Crystal	Case	Theory	Remark	Result
low-cristobalite SiO2(101) with 4.9 single silanol groups per square nanometre	reaction O-Co(MeCp)* + H2O → O-Co(OH)* + MeCpH (co-reactant's ligand exchange; following O-H* + Co(MeCp)2 → O-Co(MeCp)* + MeCpH; the grafted Co is bonded to one O and one OH of the surface), surface supercell of 1.63 nm²	ωB97M-V//r2SCAN+rVV10	not checked against measurements; the reference surface relaxed to a lower form	energy of adsorption before reaction, with negative values for bound states -0.50 eV; energy of reaction between isolated reactants and isolated products 0.71 eV; E_rxn at the most stable site found (separated products vs. separated reactants) 0.68 eV; pre-desorption reaction energy, from separated reactants to adsorbed products -0.40 eV; energy needed to release the adsorbed product into the gas phase 1.11 eV
Si(110), with one H on each top Si atom	etch step (*Si)(*SiH)2SiI + HI(g) → (*SiH)2SiI2 + *SiH (HI breaking the Si-Si back bond), 1.25 nm² cell	HSE06-D3(BJ)//r2SCAN+rVV10 with a ωB97M-V cluster correction	not checked against measurements	energy change on adsorption of the intact reactant (negative if bound) -0.22 eV; energy change on forming the product from the separated reactants -0.39 eV
Ge(110) with a monolayer of H (one on each outermost Ge atom)	etch step (*Ge)(*GeH)2Ge• + CF3I(g) → (*Ge)(*GeH)2GeI + CF3(g) (the dangling bond taking I from CF3I), in-plane cell area of 1.36 nm²	RPBE//r2SCAN+rVV10	not checked against measurements	energy change on adsorption of the intact reactant (negative if bound) 0.14 eV; E(separated products) − E(separated reactants) 0.03 eV; energy change on forming the adsorbed products from the separated reactants 0.09 eV; energy required to desorb the volatile reaction product -0.05 eV